Compound & System & Method & Remark & Energy difference from the polar phase [meV per 10-atom cell] \\
\hline
CuInP2S6-structured CuInP2S6 in the monolayer limit & at -4% biaxial strain, in a form with no polar shift, on the polar form's lattice & r2SCAN+rVV10 & not checked against measurements & 86.85 \\